Calculated properties

DFT-PBEsol run on YRu3Al2 in P6/mmm, Bi substituting for Al, 1 in 12 finished: substitution energy = 1.96 eV